First-principles data

| formula | symmetry | system | functional | remark | result |
|---|---|---|---|---|---|
| Mg(NO3)3 | Cc | (001) facet, Mg termination above O | r2SCAN | - | vacuum work function 8.2 eV |
| TiIr | Pm-3m | (111) surface, ending in Ir over Ti | r2SCAN | - | vacuum work function 4.8 eV |
| Mg3Ta2Al18 | Fd-3m | (110) facet, 3 Al termination above 2 Al | r2SCAN | - | vacuum work function 4.2 eV |
| K3NdV2O8 | P21/m | (100) facet, a half-occupied layer of K termination above O, from the bulk band edges | r2SCAN | 4f levels left out | E_vac − E_CBM 1.1 eV |